DFT results

crystal & symmetry & case & theory & Fermi velocity averaged over the Fermi surface [×10⁵ m/s] \\
\hline
L12 TaIr3 & Pm-3m & r2SCAN structure & LAK & 8.17 \\
PdSrGe$_{3}$ & I4mm, tetragonal & r²SCAN geometry & r2SCAN + SOC & 8.55 \\